Calculated properties

Formula	Space group	System	Theory	Remark	Magnetic moment [μ_B/atom]
BaCr2O5	Pmmn	-	r²SCAN+rVV10	-	0.00
Mn5Ga	Cmmm	+1% biaxial strain in the (001) plane	MS-B86bl	doubtful	0.39
Y2MnZrS6	R3	spins up-up-down	GAM	-	0.17
Mn3FeSn2F12	C2	-	DFT-PBEsol	-	1.06
TiIn2AlO6	R3	+2% biaxial strain in the (0001) plane	DFT-r2SCAN	-	0.09
Fe2CoNi	P4/mmm	-	DFT-PBEsol	-	1.93
Ni3Co3Ga2	Pmmm	+3.6% biaxial strain in the (001) plane	DFT (LDA)	-	0.63
HfVSe3Te	Pm	spins ferromagnetic	DFT (LDA)	-	0.19
Rh6FeCuGa8	I4/mmm	-	DFT-PBEsol	-	0.09
Fe4CoIn2	R-3m	-	DFT-r2SCAN	-	1.65
V3NiO8	Cm	-	MS0	-	0.25
Fe3Ir3Co8	Cmmm	+3% uniaxial strain along [010]	DFT-r2SCAN	-	1.86